DFT results

Task: estimate the SevenNet-l3i5 (machine-learned potential) result for the Cl_F defect in trigonal sodium hexafluorostannate (Na₂SnF₆) (P3̄1m, No. 162) (1 in 36).
Answer: energy of substitution 2.52 eV